Simulation summary

Q: What does rev-vdW-DF2 give for an otherwise clean Ir(111) slab with adsorbed Hf(N(CH3)2)4 (coverage 0.98 per nm², intact)?
A: The shortest bond from adsorbate Hf to surface Ir is 2.87 Å.